Ru(0001) surface with a 1/4 ML p(2×2) oxygen adlayer in hcp hollow sites, surface Ru atom (bonded to 9 Ru, and to 2 C of the adsorbate; 1.0 Å below the adsorbate-free surface's top heavy atom) beside intact adsorbed Pt(MeCp)Me3, coverage 0.99 per nm² | RPBE ΔSCF on r2SCAN+rVV10 geometries (remark: its lab check passed, but had no case like this; partly dissociated, with a bond stretched by over 18%) | core-level Ru 3d5/2 binding energy (from the Fermi level, calibrated to one measured line): 279.62 eV | core-level Ru 3d5/2 binding-energy shift (relative to the substrate's own line): -0.37 eV